DFT results

Within r²SCAN+U, Sr₃LaFe₄O₁₂ in R3̄c is found to have a ρ_calc of 5.85 g cm⁻³, an energy relative to the most stable decomposition products of -1 meV per atom and a N(EF) of 0.13 per eV per atom. BiCuF₆ in R3̄ was studied in r2SCAN meta-GGA, where its ρ_calc equals 5.59 g cm⁻³, its energy relative to the most stable decomposition products equals 31 meV per atom and its cohesive energy Ec equals 3.54 eV atom⁻¹. LiGeBO₃ in P1̄ was studied in r2SCAN meta-GGA, where its ρ_calc equals 3.17 g cm⁻³, its energy relative to the most stable decomposition products equals 51 meV per atom and its cohesive energy Ec equals 5.48 eV atom⁻¹. Within r2SCAN meta-GGA, TaFe₃Sb₂ in P4̄m2 is found to have a ρ_calc of 9.46 g cm⁻³, a cohesive energy Ec of 4.45 eV atom⁻¹ and a N(EF) of 0.521 per eV per atom.